Computed values

| Compound | System | Theory | Remark | Energy relative to the rock salt phase [meV per formula unit] |
|---|---|---|---|---|
| B3-type AlN with Sc at 66.7% cation-site occupancy | σ = 0, single SQS configuration, Sc32Al16N48 | HSE06 on r2SCAN+rVV10 geometries | not checked against measurements | 310.3 |